Computed values

Calculations on HfZrI$_6$ (space group P31m, trigonal) with HSE06 yield a ΔH$_f$ of -1.1 eV per atom. Calculations on Na$_3$CuZn$_2$As$_3$ (space group P$\bar{6}$2m, hexagonal) with the learned potential PET-MAD, at its own relaxed structure and not DFT's yield a MLIP-relaxed volume of 21.22 Å³/atom, a MLIP formation energy (MLIP-relaxed structures) of -0.439 eV per atom and a ML-potential decomposition energy (negative if stable, all structures relaxed with the same potential) of 50 meV atom⁻¹. With PBE, we obtain for Hf$_6$O$_9$N$_2$ (space group P1, triclinic) a volume per atom of 13 Å³/atom. With r2SCAN, we obtain for LiCuS (space group P4/nmm, tetragonal) a magnetic moment of 0.0 μB/atom. With r2SCAN, we obtain for V$_4$Ir$_4$Be$_2$Ge$_3$ (space group R3m, rhombohedral) (no spin) a volume per atom of 15 Å³/atom. With r2SCAN, we obtain for ThUC$_4$ (space group P4/mmm, tetragonal) a maximum atomic magnetic moment μ$_{max}$ of 1.74 Bohr magnetons, a magnetic polarization J of 0.00 T, a magnitude of the spin polarization at the Fermi level of 0.0 % and an energy of the lowest non-ferromagnetic order relative to the ferromagnetic state of -41 meV per magnetic atom. With r2SCAN+U, we obtain for KCrVF$_6$ (space group F$\bar{4}$3m, cubic) a mass per unit volume of 3.36 g/cm3 and a ΔE vs. competing phases of 1 meV atom⁻¹. With r2SCAN, we obtain for TiNb$_2$O$_7$ (space group C2/m, monoclinic) a volume per atom of 13 Å³/atom.